crystal & system & theory & remark & log10 of the reaction rate per bond in 1/s from the Eyring equation at 80 °C with 1 M etchant \\
\hline
aqueous cleavage of the Al-N bond of [Al(OH)3-NH2]⁻ (a cluster model of AlN in an alkali) by F⁻ & 3 additional explicit waters, etchant concentration 1 mol/L, via initial coordination of the entering group to the metal & DLPNO-CCSD(T)/CBS//B3LYP-D4 plus ωB97M-V/SMD solvation & this method missed its lab check; the change with temperature is unreliable; continuum solvation is poor at so high a charge; the metal has fewer neighbors than in many solids, so may react far more easily than its film; the metal may hold too few waters; ωB97M-V's barriers on metals are below measured ones & 5.1 \\
reaction Si(OH)$_{3}$-SiH$_{3}$ + H$_{2}$F$_{3}$⁻ (Si-Si cleavage, aqueous, Si cluster model) & 3 additional explicit H₂O, etchant at 1 mol L⁻¹, associative reaction path & PBE0-D3(BJ)/SMD//B3LYP-D4 & this method missed its lab check; the change with temperature is unreliable & 3.3 \\
the aqueous cleavage of the Ti-N bond of Ti(OH)3-NHTi(OH)3 (a cluster model of the oxidised surface of a nitride of Ti) by NH2OH (by its O) & 3 further explicit waters, etchant at 1 mol/L, a path on which the metal first binds the new group & PBE0-D3(BJ)/SMD//B3LYP-D4 & this method missed its lab check; the change with temperature is unreliable; rough, as its top isn't a saddle; the metal has fewer neighbors than in many solids, so may react far more easily than its film; the metal may hold too few waters; ωB97M-V's barriers on metals are below measured ones; forms with a further bridge, which can be much lower, were left out & 7.7 \\
Si–N bond cleavage in SiH$_{2}$(NH$_{2}$)-NHSiH$_{3}$ (a cluster model of H-rich nitride or polysilazane) by HF$_{2}$⁻ in aqueous solution & 3 additional explicit H₂O, etchant at 1 mol L⁻¹, associative reaction path & PBE0-D3(BJ)/SMD//B3LYP-D4 & this method missed its lab check; the change with temperature is unreliable; probably overstates the barrier, as another protonated group would leave first; ωB97M-V's Si-N barriers are far below those from measured etch rates & 5.7 \\